First-principles data

the gas-phase reaction ScCl2(NiPr2) → ScCl2 + NiPr2 by a collision-limit estimate on ωB97M(2)//PBE0-D3(BJ) (remark: not checked against measurements) → log10(k∞,max/s⁻¹) at 200 °C -23.6, log10(k∞,max/s⁻¹) at 300 °C -16.1, log10(k∞,max/s⁻¹) at 400 °C -10.7
amorphous HfO2 with 6.7 OH per nm², reaction C3H9Si* + H2O → C3H10OSi + H* at a full inhibitor layer of hexamethyldisilazane (bound by SiMe3(NHSiMe3) + H* → SiC3H9* + SiC3H11N; 2.5 per nm²), 1.19 nm² cell by r²SCAN+rVV10 (remark: one patch of a glass that a learned potential made) → Bader charge on the reacting Si atom in the transition state 3.04 e, Bader charge on the reacting H atom in the transition state 0.63 e
gaseous AlEtCl2, name: dichloro(ethyl)aluminium by ωB97M-V//ωB97X-D3(BJ) (remark: not checked against measurements) → adiabatic EA 0.72 eV, E(neutral) − E(anion) at the anion's equilibrium geometry 1.79 eV
3C-SiC (F-43m, no. 216), substitutional phosphorus impurity at the carbon site (PC), +1 charge state, excluding phonon scattering by free carriers by HSE06 (partly with r²SCAN force constants) + T-matrix and Boltzmann transport (remark: the same calculation in r2SCAN missed its lab check on dopants that give free carriers; the defect's scattering is probably a little low; may not be converged in the phonon mesh) → κ<sub>L</sub> at room temperature with 1 × 10¹⁷ defects/cm³ 540 W m⁻¹ K⁻¹, k<sub>L</sub> (300 K, defect conc. 1e18 cm⁻³) 534 W m⁻¹ K⁻¹, k<sub>L</sub> (300 K, defect conc. 1e19 cm⁻³) 484 W m⁻¹ K⁻¹, 300 K lattice thermal conductivity at a defect density of 1E20 cm-3 338 W m⁻¹ K⁻¹, lattice part of the thermal conductivity at room temperature with 1 × 10²¹ defects per cm³ 180 W m⁻¹ K⁻¹
polar o-HfO<sub>2</sub> with 6.25% of the cations replaced by Ba and 3.12% of the O sites left vacant as compensation, at zero stress, single quasirandom Hf<sub>30</sub>Ba<sub>2</sub>O<sub>62</sub> supercell without domain walls, tensor axes: 1 long axis, 3 along P (P = 0 in fluorite) by r2SCAN (remark: not checked against measurements) → stiffness matrix element C44 90 GPa, stiffness matrix element C55 76 GPa, stiffness matrix element C66 105 GPa
OH-terminated amorphous TiO<sub>2</sub> (4.1 OH nm⁻²), bis(ethylcyclopentadienyl)ruthenium adsorbed on a full inhibitor layer of butylphosphonic acid (bound by BuPO3H2 + OH* → PC4H10O3* + H2O; 3.4 per nm²), A = 1.46 nm² per cell by rev-vdW-DF2//r²SCAN+rVV10 (remark: not checked against measurements; one patch of a glass that a learned potential made) → molecular ΔE<sub>ads</sub> (negative for binding) -0.81 eV
an N vacancy near the interface of Si3N4 on the polar faces of GaN, 1.2 Å into the amorphous Si3N4 from interface 1, the Ga face, (0001), of GaN against Si3N4, at a site bonded to 1 Ga + 2 Si by TASK (remark: one site in one model; the same calculation in HSE06 missed its lab check) → U_eff = E(q+1) + E(q−1) − 2E(q) at q = +2 -0.64 eV, U_eff = E(q+1) + E(q−1) − 2E(q) at q = +1 2.40 eV, U_eff = E(q+1) + E(q−1) − 2E(q) at q = 0 0.09 eV
RuAl(100) slab with one C atom substituted at the Ru site 1.3 Å below its Al-terminated surface, C shifts off the site during geometry optimization by BEEF-vdW on rescaled rev-vdW-DF2 geometries (remark: the same calculation in rev-vdW-DF2 missed its lab check on pure metals) → ΔE<sub>sub</sub> for C replacing Ru, with μ(C) = E(CH<sub>4</sub>, gas) − 2 E(H<sub>2</sub>, gas) and μ(Ru) = E(solid Ru) per atom 4.05 eV, E<sub>seg</sub> (vs. equivalent site 4.3 Å deep, negative when this site is preferred) -0.15 eV
layered hexagonal (held flat) GaN with Lu on 8.33% of the cation sites, clamped to the wurtzite phase's (0001) plane at 0% biaxial strain, one quasi-random Ga44Lu4N48 cell by PBEsol (remark: not checked against measurements) → energy relative to the wurtzite film 489.3 meV per formula unit
α-quartz SiO<sub>2</sub> (P3<sub>2</sub>21, no. 154), fluorine interstitial defect paired with a substitutional carbon impurity at the oxygen site (F<sub>i</sub>–C<sub>O</sub>), charge -1, C1 symmetry, local vibrational mode: the only one, shared by the defect's F and C, in a phonon gap by r2SCAN (remark: its lab check passed, but had no case like this) → ω<sub>harm</sub> 979 1/cm, harmonic frequency with ¹³C substituted for ¹²C at the defect C atom 957 1/cm
Bi at the coincidence interface of Cu(111) with Ta-terminated WC-type TaN(0001), substituting for Cu 1.1 Å from the interface plane, one solute atom per 0.66 nm², matched at 4:3 surface cells, rotated by 30°, TaN strained by -0.6% and -0.6% by r2SCAN (remark: not checked against measurements; an idealized interface, with no sites tried inside the TaN) → ΔE<sub>seg</sub> (bulk Cu substitutional reference, negative = exothermic segregation) 0.02 eV
am-InGaZnO<sub>4</sub>, Zn atom (bonded to 4 O; 3.92 Å from the defect) at an O vacancy (charge 0; the missing O was bonded to 1 In and 3 Ga; nearest metals Ga at 1.8 Å, Ga at 2.3 Å, Ga at 2.3 Å, In at 2.4 Å and Ga at 3.6 Å) by LAK on r²SCAN geometries (remark: such values missed their lab check; a learned potential made the glass; it may ionize in a larger cell) → ⁶⁷Zn quadrupolar coupling constant C_Q 46.3 MHz